Calculated properties

Compound & Symmetry & Method & Net magnetic moment [μB per atom] \\
\hline
Ba$_{6}$Al$_{12}$O$_{23}$(O$_{2}$) & C2 & DFT-r2SCAN & 0.0 \\